Computed values

When CeCuIn in P-62m is calculated with r²SCAN, the electrons per atom (filled shells, Ce 5d) is 2.3, the band centre from the Fermi level (filled shells, Ce 5d) is -2.00 eV, the electrons per atom (filled shells, Ce 4f) is 1.2, the band centre from the Fermi level (filled shells, Ce 4f) is -0.29 eV, the electrons per atom (filled shells, Cu 3d) is 9.7 and the band centre from the Fermi level (filled shells, Cu 3d) is -3.22 eV.

We ran r²SCAN on Eu2Au2Sn5 in P21/m and found that its electrons per atom (filled shells, Sn 5s) is 1.5, its band centre from the Fermi level (filled shells, Sn 5s) is -7.17 eV, its electrons per atom (filled shells, Sn 5p) is 2.6 and its band centre from the Fermi level (filled shells, Sn 5p) is -3.01 eV.

We ran r²SCAN+rVV10 on Tl3AsPo3 in R3m and found that its electrons per atom (filled shells, Tl 6s) is 1.9, its band centre from the Fermi level (filled shells, Tl 6s) is -5.45 eV, its electrons per atom (filled shells, Tl 6p) is 1.2, its electrons per atom (filled shells, As 4s) is 1.8, its band centre from the Fermi level (filled shells, As 4s) is -11.06 eV and its electrons per atom (filled shells, As 4p) is 3.2.

We ran r²SCAN on MgGa6 in P4/nbm and found that its electrons per atom (filled shells, Ga 4s) is 1.1, its band centre from the Fermi level (filled shells, Ga 4s) is -6.16 eV, its electrons per atom (filled shells, Ga 4p) is 2.1 and its band centre from the Fermi level (filled shells, Ga 4p) is -3.84 eV.